Calculations on the electron-induced dipolar dissociation of gaseous Hf(NH2)4 into Hf(NH2)3⁺ and NH2⁻ with ωB97M-V//ωB97X-D3(BJ) (remark: not checked against measurements) yield a thermochemical threshold at 0 K of 9.72 eV.
With CCSD(T)//ωB97X-D3(BJ), we obtain for the gas-phase dissociative electron attachment e⁻ + GeMe2I2 → GeMe2I + I⁻ (remark: not checked against measurements) a thermochemical threshold at 0 K of -0.05 eV.
Calculations on the gas-phase ion-pair formation e⁻ + Ta(NtBu)(NMe2)3 → Ta(NtBu)(NMe2)2⁺ + NMe2⁻ + e⁻ with r²SCAN-D4//ωB97X-D3(BJ) (remark: not checked against measurements) yield a thermochemical threshold at 0 K of 9.18 eV.
Calculations on the gas-phase dissociative ionization e⁻ + Si2 → Si⁺ + Si + 2 e⁻ (parent molecule: disilicon) with PBE0-D3(BJ)//ωB97X-D3(BJ) (remark: not checked against measurements) yield a thermochemical threshold at 0 K of 11.54 eV.
With ωB97M-V//ωB97X-D3(BJ), we obtain for gas-phase MnBr(CO)3⁺ production via e⁻ + MnBr(CO)4 → MnBr(CO)3⁺ + CO + 2e⁻ (remark: not checked against measurements; far from the other functionals) a thermochemical threshold at 0 K of 7.69 eV.
With r²SCAN-D4//ωB97X-D3(BJ), we obtain for the gas-phase dissociative electron attachment e⁻ + SiH3Et → SiH2Et⁻ + H (remark: not checked against measurements) a thermochemical threshold at 0 K of 2.67 eV.
With B2GP-PLYP-D3(BJ)//ωB97X-D3(BJ), we obtain for the gas-phase ion-pair formation e⁻ + BiOF → BiF⁺ + O⁻ + e⁻ (remark: not checked against measurements) a thermochemical threshold at 0 K of 10.69 eV.
Calculations on electron ionization of gaseous ReO3(OH) with neutral loss of ReO3 to leave OH⁺ and 2 free electrons with ωB97M-V//ωB97X-D3(BJ) (remark: not checked against measurements) yield a thermochemical threshold at 0 K of 17.48 eV.
Calculations on the electron-induced dipolar dissociation of gaseous BCl(OH)2 into BCl(OH)⁺ and OH⁻ with ωB97M-V//ωB97X-D3(BJ) (remark: not checked against measurements) yield a thermochemical threshold at 0 K of 11.56 eV.
With r²SCAN-D4//ωB97X-D3(BJ), we obtain for the gas-phase dissociative electron attachment e⁻ + ZrCl2(OH) → ZrCl(OH)⁻ + Cl (remark: not checked against measurements) a thermochemical threshold at 0 K of 4.52 eV.
With B2GP-PLYP-D3(BJ)//ωB97X-D3(BJ), we obtain for e + V(O)H → O + VH+ + 2e (dissociative ionization, gas phase) (remark: not checked against measurements) a thermochemical threshold at 0 K of 13.44 eV.
With PBE0-D3(BJ)//ωB97X-D3(BJ), we obtain for the gas-phase dissociative electron attachment e⁻ + InFI → InF + I⁻ (remark: not checked against measurements) a thermochemical threshold at 0 K of -2.11 eV.